{"formula": "NbRuIn2Sn3", "sg": "P42/mcm", "xc": "r²SCAN", "remark": "the magnetic order is undecided", "magnetic moment per atom [μB per atom]": 0.05}
{"formula": "Sn2SiO4", "sg": "P2/c, #13", "xc": "r2SCAN+rVV10", "magnetic moment per atom [μB per atom]": 0.00}
{"formula": "BaZrNbSe5 (barium zirconium niobium selenide)", "sg": "C2/m, #12", "xc": "r2SCAN+rVV10", "remark": "the magnetic order is undecided", "magnetic moment per atom [μB per atom]": 0.01}
{"formula": "CuTaWO7 (copper tantalum tungsten oxide)", "sg": "P-1, #2", "xc": "r2SCAN+rVV10", "remark": "the magnetic order is undecided", "magnetic moment per atom [μB per atom]": 0.00}
{"formula": "Ba2GaSe3 (barium gallium selenide)", "sg": "Immm, #71", "xc": "r²SCAN", "magnetic moment per atom [μB per atom]": 0.00}
{"formula": "Ag2CuSbO4", "sg": "P-1, #2", "xc": "r2SCAN+rVV10", "magnetic moment per atom [μB per atom]": 0.00}
{"formula": "Ti-Ta-Fe compound TiTaFe2", "sg": "Fm-3m, #225", "xc": "r²SCAN", "magnetic moment per atom [μB per atom]": 0.26}
{"formula": "ScGa5As (scandium gallium arsenide)", "sg": "P2/m, #10", "xc": "r²SCAN", "magnetic moment per atom [μB per atom]": 0.00}
{"formula": "N2S3Cl", "sg": "Pbca, #61", "xc": "HSE06+D3", "magnetic moment per atom [μB per atom]": 0.00}
{"formula": "ordered Cr2Se0.5S2.5", "sg": "C2, #5", "xc": "HSE", "magnetic moment per atom [μB per atom]": 1.20}
{"formula": "ordered K0.5Na0.5TcO3", "sg": "Fm-3m, #225", "xc": "r²SCAN", "magnetic moment per atom [μB per atom]": 0.00}
{"formula": "LaScSnO5 (lanthanum scandium tin oxide)", "sg": "Pnma, #62", "xc": "r2SCAN+rVV10", "magnetic moment per atom [μB per atom]": 0.00}
{"formula": "BaNiInO4 (barium nickel indium oxide)", "sg": "Pnma, #62", "xc": "r2SCAN+U", "magnetic moment per atom [μB per atom]": 0.00}
{"formula": "MnGa2Si3", "sg": "Pmm2", "xc": "r²SCAN", "magnetic moment per atom [μB per atom]": 0.05}
{"formula": "BaNi2SiO6", "sg": "P-6m2, #187", "xc": "r2SCAN+U", "remark": "the magnetic order is undecided", "magnetic moment per atom [μB per atom]": 0.00}
{"formula": "Au4S (gold sulfide)", "sg": "Cmme, #67", "xc": "r2SCAN+rVV10", "magnetic moment per atom [μB per atom]": 0.00}